crystal	system	functional	remark	result
the reaction RuCp2* → Ru(cyclo[CCHCHCHCH])(Cp)* + H* on Al-terminated RuAl(100) precovered with 16.1 H per nm²	1.61 nm² cell	optB88-vdW//rev-vdW-DF2	the same calculation in rev-vdW-DF2 missed its lab check on clean surfaces' barriers; the barrier may be too high, as the path starts above the reactants' lowest state; the barrier may be too low, as DFT didn't follow the whole path	activation energy from the adsorbed reactant 0.93 eV
CHNH₂* dissociation to CNH₂* + H* on the (110) face of Al-terminated D0₂₃ (ZrAl3-type) ZrAl₃	-	optB88-vdW//rev-vdW-DF2	the same calculation in rev-vdW-DF2 missed its lab check	activation energy from the adsorbed reactant 0.92 eV
surface reaction HCOOH(ads) → CHOH(ads) + O(ads) on Cp-covered Ir(111) (1.9 Cp nm⁻²)	1.61 nm² of surface per periodic cell	optB88-vdW//rev-vdW-DF2	the same calculation in rev-vdW-DF2 missed its lab check on clean surfaces' barriers; the layer has a lower arrangement that the search missed	activation energy from the adsorbed reactant 0.78 eV; activation energy of the reverse reaction from the separately adsorbed products 0.60 eV
reaction HfCp2Cl2* → HfCpCl2* + (Cp)* on Si-terminated HfSi(210) (axes b < c < a)	-	RPBE//rev-vdW-DF2	DFT didn't follow the whole path	activation energy from the adsorbed reactant 1.03 eV; transition-state level on the energy profile, with the gas-phase reactant as zero 0.82 eV
SiH₂I₂* → SiH₂I* + I* on Si-terminated C54-TiSi₂(111) (8.8 preadsorbed Si/nm²)	1.36 nm² of surface per periodic cell	optB88-vdW//rev-vdW-DF2	the same calculation in rev-vdW-DF2 missed its lab check on clean surfaces' barriers	activation energy from the adsorbed reactant 0.43 eV; activation energy of the reverse reaction from the separately adsorbed products 1.03 eV; transition-state level on the energy profile, with the gas-phase reactant as zero -0.22 eV
reaction CH₃C(O)CHC(CH₂)O* → CH₃C(O)CHCCH₂* + O* on Si-terminated IrSi(011) (axes b < a < c) precovered with 15.3 Si per nm²	1.57 nm² of surface per periodic cell	r2SCAN+rVV10//rev-vdW-DF2	the same calculation in rev-vdW-DF2 missed its lab check on clean surfaces' barriers; the surface itself rearranges; an adsorbed state may be short-lived; the barrier may be too high, as the path starts above the reactants' lowest state; the layer is metastable	activation energy from the adsorbed reactant 1.13 eV
N₂O* dissociation to NO* + N* on CO/Rh(111) with 9.9 CO species/nm²	1.01 nm² of surface per periodic cell	optB88-vdW//rev-vdW-DF2	the same calculation in rev-vdW-DF2 missed its lab check on clean surfaces' barriers; the barrier may be too high, as the path starts above the reactants' lowest state; the barrier may be too low, as DFT didn't follow the whole path; an earlier saddle may be higher	activation energy from the adsorbed reactant 0.77 eV; activation energy of the reverse reaction from the separately adsorbed products 1.46 eV; transition-state level on the energy profile, with the gas-phase reactant as zero 0.19 eV; difference in gas-referenced transition-state energy between the covered and clean surfaces (covered − clean) 0.57 eV
the reaction TaBr5* → TaBr4* + Br* on Si-terminated TaSi2(10-12) precovered with 6.5 I per nm²	1.53 nm² cell	RPBE//rev-vdW-DF2	the surface itself rearranges; an adsorbed state may be short-lived; the layer rearranges into a higher form than its reference, and a lower one may exist; the search may have missed a lower arrangement of the layer; only an estimate, as no saddle converged; the reactant is unbound in this method, so this means little	activation energy from the adsorbed reactant 1.86 eV
the reaction Ru(acac)2(CO)2* → Ru(CH3C(O)CHC(CH2)O)(acac)(CO)2* + H* on Ru(10-15) precovered with 10.6 B per nm²	1.69 nm² cell, acac: acetylacetonate	RPBE//rev-vdW-DF2	the surface itself rearranges; the search may have missed a lower arrangement of the layer	activation energy from the adsorbed reactant 0.67 eV
reaction Si3H8* → SiH3SiHSiH3* + H* on Si-terminated PtSi(011) (axes b < a < c) precovered with 3.8 CH2CHCH2 per nm²	1.58 nm² of surface per periodic cell	r2SCAN+rVV10//rev-vdW-DF2	the same calculation in rev-vdW-DF2 missed its lab check on clean surfaces' barriers	activation energy from the adsorbed reactant 1.19 eV; activation energy of the reverse reaction from the separately adsorbed products 1.75 eV; transition-state level on the energy profile, with the gas-phase reactant as zero 0.70 eV; difference in gas-referenced transition-state energy between the covered and clean surfaces (covered − clean) 1.13 eV
Pt(CH₃)(CO)₂* dissociation into Pt(CO)₂* and CH₃* on Pt(111)	-	optB88-vdW//rev-vdW-DF2	the same calculation in rev-vdW-DF2 missed its lab check; a ligand is bound by another atom than usual; the barrier may be too low, as DFT didn't follow the whole path; an earlier saddle may be higher	activation energy from the adsorbed reactant 0.43 eV
SiI₃CH₃(a) → CH₃(a) + SiI₃(a), Ti₅Si₃(0001), Si/Ti termination	-	RPBE//rev-vdW-DF2	the program warned about an electronic state; it probably has a faster way to split; only an estimate, as no saddle converged; further bonds break past the saddle	activation energy from the adsorbed reactant 0.87 eV; transition-state level on the energy profile, with the gas-phase reactant as zero 0.51 eV